As4S8Si [I-4]
functional: r2SCAN+rVV10
calculated band-gap energy: 2.4 eV

Pt3Te22 [Cm], wavelength: 633, thickness: 10
functional: DFT-r2SCAN
lowest plasma energy ħω_p over all polarisations: 2.28 eV
middle principal plasma frequency normalised by the highest: 0.95
optical reflectivity at a wavelength of 633 nm: 76 %
−ε′/ε″ (633 nm): 1.23
lightness L*: 89
a* (redness/greenness): 0.00